Calculated properties

| Crystal | Space group | System | expt. | Functional | Remark | Static k value |
|---|---|---|---|---|---|---|
| LiOH | P4/nmm | -2.4% uniaxial strain parallel to [110] | - | PBE+D3(BJ) | - | 7.4 |
| Al2ScN3 | P3m1 | - | - | r2SCAN meta-GGA | - | 10.1 |
| LiBiO3 | R-3 | - | - | DFT (PBE) | doubtful | 15.1 |
| GeSi2N4 | Pm | under 5 GPa | - | DFT (PBE) | - | 8.8 |
| anatase TiO2 | I41/amd | -2% biaxial strain in the (001) plane | unstrained TiO2 (anatase, I41/amd): static permittivity = 31 | PBEsol+D3(BJ) | - | 35.8 |
| Na3AsS4 | P-43m | same cell size and shape as Na3TaS4 | - | DFT (PBEsol) | - | 3.2 |
| InGaAlP3 | P3m1 | - | - | DFT (PBEsol) | doubtful | 12.5 |
| cubic CdS | F-43m | - | CdS (hexagonal, P63mc): static permittivity = 8.9 (single crystal) | DFT (PBEsol) | doubtful | 9.9 |
| Cu2ScAlO4 | C2/m | on the lattice of Cu2InAlO4 | - | DFT (PBE) | - | 13.4 |
| CaMgF4 | Cmmm | +1.2% uniaxial strain parallel to [100] | - | DFT (PBE) | - | 6.4 |
| sulvanite-type Cu3TaS4 | P-43m | - | - | DFT (PBEsol) | - | 6.6 |
| MgZn3O4 | P3m1 | +4.5% uniaxial strain along [0001], other dimensions held | - | DFT (PBEsol) | doubtful | 9.7 |